zincite (zinc monoxide), O-site vacancy (VO), charge +1, spin 1/2, about C3v symmetry, nucleus: Zn with 4 O at 1.96 to 2.00 Å, 3.17 Å from the atom with the most spin, mean of 6 alike; PBEsol on HSE06 geometries (remark: this charge is never the stable one); C$_{Q}$(⁶⁷Zn) 4.47 MHz; spin density integrated over the atom's Voronoi cell 0.004 electrons
indium gallium zinc oxide (space group P2/m, monoclinic), Zn-on-In antisite defect (ZnIn), Ga and Zn ordered in rows, charge +1, spin 1, on the In site with 6 O at a mean 2.19 Å, about Cs symmetry, nucleus: Zn with 6 O at 2.05 to 2.24 Å, part of the defect, 2.09 Å from the atom with the most spin; DD-PBE0 on HSE06 geometries; C$_{Q}$(⁶⁷Zn) 12.9 MHz; spin density integrated over the atom's Voronoi cell 0.029 electrons